amorphous InGaZnO4 of low density (4.75 g/cm³), O atom (neighbours Zn at 1.97 Å (which has 5 O), Zn at 2.02 Å (4 O), In at 2.15 Å (5 O), In at 2.23 Å (6 O)), defect-free, quenched sample 2, 1 eV broadening, energy scale calibrated to ZnO's measured peak by LAK with a full core hole on r²SCAN geometries (remark: not checked against measurements; a learned potential made the glass) → oxygen K-edge photoabsorption cross section at peak 1 of 3 0.84 Mb, absolute height of the 2nd of 3 peaks in the oxygen K-edge absorption spectrum 0.72 Mb, O K-edge XANES intensity at the top of peak 3 of 3 (as a cross section) 0.58 Mb
gas-phase reaction Zr(NMe2)(OiPr)3 → Zr(OiPr)3 + NMe2 by a collision-limit estimate on PBE0-D3(BJ) (remark: not checked against measurements) → common logarithm of an upper bound on the high-pressure-limit rate constant in s⁻¹ at 200 °C -17.3, common logarithm of an upper bound on the high-pressure-limit rate constant in s⁻¹ at 300 °C -10.6, common logarithm of an upper bound on the high-pressure-limit rate constant in s⁻¹ at 400 °C -6.0